* Tl₂TiFCl₄ (space group P4/mmm, no. 123): HSE06 lattice constant a 7.603 Å, lattice constant c 3.961 Å
* ilmenite NiTiO₃, N_O, 1 of 24 replaced: r²SCAN (remark: not the ground state) lattice constant a 5.023 Å, lattice constant c 13.70 Å, mean distance from the doped site to its 4 nearest neighbours 1.975 Å, change in volume per atom -0.328 %
* BaPb₃ (space group R3̄m, no. 166), (0001) facet, 5.7 Å slab: HSE06 (remark: doubtful: it includes the strain energy of another functional's geometry) surface energy 0.3 J/m2
* MgZn₇S₅Se₃ (space group Cm, no. 8), Br_S (site 3 of 5), 1 of 10 replaced: r²SCAN substitution energy 2.2 eV